Computed values

formula; symmetry; case; functional; remark; direct nonradiative multiphonon electron capture cross section at T = 300 K, initial charge state -1 [cm²]
β-trisilicon tetranitride; P63/m, No. 176; Zr incorporated on the Si sublattice (ZrSi), net spin moment: 1 μB for charge -1, 0 μB for charge -2; DD-r2SCAN + one-dimensional multiphonon theory with HSE06 coupling; such values missed their lab check badly, and real capture can be far faster; 1.2e-16